Calculated properties

Formula; Symmetry; Method; Computed VBM–CBM gap [eV]
CuMgPS4; I-4; HSE06 hybrid DFT; 3.3